Simulation summary

single Ag-for-Si substitution in the terminating Si plane of PtSi(011), b < a < c setting | rev-vdW-DF2 (remark: this method missed its lab check on pure metals; run without spin, though it may be magnetic) | E_sub (Ag replacing Si, solid Ag and Si as references) 0.65 eV | impurity segregation energy, E(this site) − E(same site type 5.1 Å deep) -0.54 eV
C54-TiSi2(111) slab with one P atom substituted at the Ti site 1.0 Å below its Si-terminated surface, a < b < c setting, P relaxes off-site | r²SCAN+rVV10 on rescaled rev-vdW-DF2 geometries (remark: the same calculation in rev-vdW-DF2 missed its lab check on pure metals; the clean surface is partly reconstructed; metastable, as the impurity lies lower away from the site) | reaction energy of P-for-Ti substitution by PH3 gas, with 3/2 H2(g) and solid Ti as by-products 2.05 eV | impurity segregation energy, E(this site) − E(same site type 4.7 Å deep) -2.16 eV
Ru substituted at the Zr position in non-crystalline Ru50Zr50, averaged over the different sites | PBEsol on r²SCAN geometries (remark: not checked against measurements; a learned potential made the glass; only 1 site gave a value) | site-substitution energy against elemental bulk Ru and Zr 1.91 eV
Hf in place of one Al atom in the top plane of the Al-terminated Al3Ti(110) surface | rev-vdW-DF2 (remark: this method missed its lab check on pure metals) | E_sub (Hf replacing Al, solid Hf and Al as references) 1.32 eV | impurity segregation energy, E(this site) − E(same site type 5.4 Å deep) 0.18 eV
Rh(100) with one Rh atom 1.8 Å below the surface replaced by Hf | BEEF-vdW on rescaled rev-vdW-DF2 geometries (remark: the same calculation in rev-vdW-DF2 missed its lab check on pure metals) | E_sub (Hf replacing Rh, solid Hf and Rh as references) -2.79 eV | impurity segregation energy, E(this site) − E(same site type 3.7 Å deep) -0.45 eV
Cl_Mo defect 1.2 Å beneath the Si-terminated hexagonal MoSi2(10-11) surface, chlorine relaxes away from the ideal site | BEEF-vdW on rescaled rev-vdW-DF2 geometries (remark: the same calculation in rev-vdW-DF2 missed its lab check on pure metals; metastable, as the impurity lies lower away from the site) | ΔE for host + HCl(g) → host with Cl replacing one Mo + ½ H2(g) + Mo(s) 1.54 eV
Cl substituting for one Co atom at a depth of 0.2 Å in Al/Co-terminated CoAl(110), chlorine relaxes away from the ideal site | r²SCAN+rVV10 on rescaled rev-vdW-DF2 geometries (remark: the same calculation in rev-vdW-DF2 missed its lab check on pure metals; the slab may have a lower magnetic state) | energy to replace cobalt with chlorine, using ferromagnetic solid cobalt and gas-phase HCl minus ½ H2 as reservoirs -1.20 eV | impurity segregation energy, E(this site) − E(same site type 4.1 Å deep) -6.70 eV
Al/Sc-terminated (111) face of Al3Sc with one magnesium atom substituted at a top-layer aluminum site | r²SCAN+rVV10 on rescaled rev-vdW-DF2 geometries (remark: the same calculation in rev-vdW-DF2 missed its lab check on pure metals) | E_sub (Mg replacing Al, solid Mg and Al as references) 0.43 eV | impurity segregation energy, E(this site) − E(same site type 4.9 Å deep) -0.19 eV
single C impurity on a subsurface Ni site 3.4 Å deep in ferromagnetic Ni(100), carbon relaxes away from the ideal site | BEEF-vdW on rescaled rev-vdW-DF2 geometries (remark: the same calculation in rev-vdW-DF2 missed its lab check on pure metals) | substitutional incorporation energy of C from CH4 gas, with 2 H2 released and the displaced Ni placed in ferromagnetic solid Ni 3.24 eV | impurity segregation energy, E(this site) − E(same site type 5.2 Å deep) 0.03 eV
Mo(100) with one Mo atom 4.6 Å below the surface replaced by Al | RPBE on rescaled rev-vdW-DF2 geometries (remark: the same calculation in rev-vdW-DF2 missed its lab check on pure metals) | E_sub (Al replacing Mo, solid Al and Mo as references) -0.13 eV
single C-for-Al substitution in the terminating Al plane of RuAl(100), carbon relaxes away from the ideal site | rev-vdW-DF2 (remark: this method missed its lab check on pure metals) | substitutional incorporation energy (C supplied by gaseous CH4 minus 2 H2, displaced Al going to crystalline Al) 2.74 eV | impurity segregation energy, E(this site) − E(same site type 5.8 Å deep) -2.07 eV
Mo in place of one W atom 1.5 Å below the W(100) surface | r²SCAN+rVV10 on rescaled rev-vdW-DF2 geometries (remark: the same calculation in rev-vdW-DF2 missed its lab check on pure metals) | E_sub (Mo replacing W, solid Mo and W as references) -0.04 eV | impurity segregation energy, E(this site) − E(same site type 4.6 Å deep) 0.00 eV
Mg in place of one W atom 5.1 Å below the Si-terminated tetragonal WSi2(112) surface | BEEF-vdW on rescaled rev-vdW-DF2 geometries (remark: the same calculation in rev-vdW-DF2 missed its lab check on pure metals) | E_sub (Mg replacing W, solid Mg and W as references) 2.34 eV
Ni-terminated δ-Ni2Si(100) with Al substituted for one Ni atom 0.7 Å below the surface, lattice parameters b < a < c, Al moves off the lattice site on relaxation | r²SCAN+rVV10 on rescaled rev-vdW-DF2 geometries (remark: the same calculation in rev-vdW-DF2 missed its lab check on pure metals; the clean slab may be magnetic) | substitution energy of Al for Ni relative to solid Al and ferromagnetic bulk Ni 0.13 eV
one P atom filling a single Ir vacancy 0.8 Å beneath the Si-terminated (011) facet of IrSi, lattice parameters b < a < c, P moves off the lattice site on relaxation | RPBE on rescaled rev-vdW-DF2 geometries (remark: the same calculation in rev-vdW-DF2 missed its lab check on pure metals; metastable, as the impurity lies lower away from the site) | reaction energy of P-for-Ir substitution by PH3 gas, with 3/2 H2(g) and solid Ir as by-products 1.30 eV
Cu(111) with one Cu atom 2.1 Å below the surface replaced by S | BEEF-vdW on rescaled rev-vdW-DF2 geometries (remark: the same calculation in rev-vdW-DF2 missed its lab check on pure metals) | substitution energy ΔE_sub (S reservoir: H2S gas minus H2, Cu reservoir: solid Cu) 0.67 eV | impurity segregation energy, E(this site) − E(same site type 4.1 Å deep) -0.08 eV
Si in place of one Ti atom in the top plane of the Ti(0001) surface | RPBE on rescaled rev-vdW-DF2 geometries (remark: the same calculation in rev-vdW-DF2 missed its lab check on pure metals; magnetic, but relaxed without spin) | E_sub (Si replacing Ti, solid Si and Ti as references) -1.97 eV | impurity segregation energy, E(this site) − E(same site type 4.5 Å deep) -0.44 eV
chlorine incorporated at one Al lattice site 4.7 Å beneath the Al-terminated (001) surface of CuAl2 (θ) | rev-vdW-DF2 (remark: this method missed its lab check on pure metals) | ΔE for host + HCl(g) → host with Cl replacing one Al + ½ H2(g) + Al(s) 1.60 eV
Ag_Co defect 3.0 Å beneath the Co/Si-terminated (100) surface of CoSi | r²SCAN+rVV10 on rescaled rev-vdW-DF2 geometries (remark: the same calculation in rev-vdW-DF2 missed its lab check on pure metals; the slab may have a lower magnetic state; the clean slab may be magnetic) | substitution energy of Ag for Co relative to solid Ag and ferromagnetic bulk Co 2.69 eV
C in place of one Co atom 1.9 Å below the ferromagnetic Co(0001) surface, C relaxes off the site | rev-vdW-DF2 (remark: this method missed its lab check on pure metals) | substitutional incorporation energy of C from CH4 gas, with 2 H2 released and the displaced Co placed in ferromagnetic solid Co 3.50 eV | impurity segregation energy, E(this site) − E(same site type 4.0 Å deep) 0.03 eV
Nb(110) with one Nb atom 2.2 Å below the surface replaced by Ru | RPBE on rescaled rev-vdW-DF2 geometries (remark: the same calculation in rev-vdW-DF2 missed its lab check on pure metals) | E_sub (Ru replacing Nb, solid Ru and Nb as references) -0.71 eV | impurity segregation energy, E(this site) − E(same site type 4.6 Å deep) 0.35 eV
Br in place of one Ir atom 2.2 Å below the stepped Ir(211) surface | rev-vdW-DF2 (remark: this method missed its lab check on pure metals) | ΔE for host + HBr(g) → host with Br replacing one Ir + ½ H2(g) + Ir(s) 4.21 eV | impurity segregation energy, E(this site) − E(same site type 4.6 Å deep) -0.52 eV
Sn substituting for one Rh atom at a depth of 4.3 Å in Al/Rh-terminated RhAl(110) | rev-vdW-DF2 (remark: this method missed its lab check on pure metals) | substitution energy referenced to solid α-Sn and solid Rh 4.43 eV
N in place of one Si atom 5.0 Å below the Ni/Si-terminated NiSi(010) surface, axes b < a < c | RPBE on rescaled rev-vdW-DF2 geometries (remark: the same calculation in rev-vdW-DF2 missed its lab check on pure metals) | reaction energy of N-for-Si substitution by NH3 gas, with 3/2 H2(g) and solid Si as by-products 4.02 eV
single Ta-for-Si substitution in the terminating Si plane of NbSi2(10-12) | r²SCAN+rVV10 on rescaled rev-vdW-DF2 geometries (remark: the same calculation in rev-vdW-DF2 missed its lab check on pure metals) | E_sub (Ta replacing Si, solid Ta and Si as references) 2.33 eV | impurity segregation energy, E(this site) − E(same site type 4.1 Å deep) 0.50 eV
F substituting for one Ni atom at a depth of 0.2 Å in Al/Ni-terminated NiAl(110), fluorine relaxes away from the ideal site | BEEF-vdW on rescaled rev-vdW-DF2 geometries (remark: the same calculation in rev-vdW-DF2 missed its lab check on pure metals) | energy to replace nickel with fluorine, using ferromagnetic solid nickel and gas-phase HF minus ½ H2 as reservoirs -0.41 eV | impurity segregation energy, E(this site) − E(same site type 4.2 Å deep) -2.30 eV
Ir substituted at the Zr position in non-crystalline ZrB2, averaged over the different sites | r2SCAN (remark: not checked against measurements; a learned potential made the glass) | site-substitution energy against elemental bulk Ir and Zr 1.55 eV
substitutional Sb atom in the top layer of Pd(111) | BEEF-vdW on rescaled rev-vdW-DF2 geometries (remark: the same calculation in rev-vdW-DF2 missed its lab check on pure metals) | reaction energy of Sb-for-Pd substitution by SbH3 gas, with 3/2 H2(g) and solid Pd as by-products -3.82 eV | impurity segregation energy, E(this site) − E(same site type 4.5 Å deep) -0.44 eV
Ru(0001) with one Ru atom 2.1 Å below the surface replaced by Sc | BEEF-vdW on rescaled rev-vdW-DF2 geometries (remark: the same calculation in rev-vdW-DF2 missed its lab check on pure metals) | E_sub (Sc replacing Ru, solid Sc and Ru as references) -0.70 eV | impurity segregation energy, E(this site) − E(same site type 4.2 Å deep) -0.42 eV
C in place of one Si atom 4.5 Å below the Si-terminated CoSi2(111) surface | r²SCAN+rVV10 on rescaled rev-vdW-DF2 geometries (remark: the same calculation in rev-vdW-DF2 missed its lab check on pure metals; the thin clean slab is slightly more stable with its upper planes slid; a whole plane shifted sideways, so it may depend on the slab's size; in this small cell a structure with slid planes lies lower) | substitutional incorporation energy (C supplied by gaseous CH4 minus 2 H2, displaced Si going to crystalline Si) 4.39 eV
Al_Si defect 5.0 Å beneath the Si/Ti-terminated (210) surface of TiSi, axes b < c < a | rev-vdW-DF2 (remark: this method missed its lab check on pure metals) | E_sub (Al replacing Si, solid Al and Si as references) 0.93 eV
S in place of one Al atom in the top plane of the Al(111) surface, S relaxes off the site | BEEF-vdW on rescaled rev-vdW-DF2 geometries (remark: the same calculation in rev-vdW-DF2 missed its lab check on pure metals; metastable, as the impurity lies lower away from the site) | substitution energy ΔE_sub (S reservoir: H2S gas minus H2, Al reservoir: solid Al) -0.92 eV | impurity segregation energy, E(this site) − E(same site type 4.7 Å deep) -1.52 eV